First-principles data

When KRh$_{2}$P$_{2}$ [I4/mmm] is calculated with GGA-PBEsol, the magnetic moment is 0.0 μB/atom. We ran r²SCAN+rVV10 on LaIrI [P$\bar{3}$m1] and found that its formation energy is -1.3 eV atom⁻¹.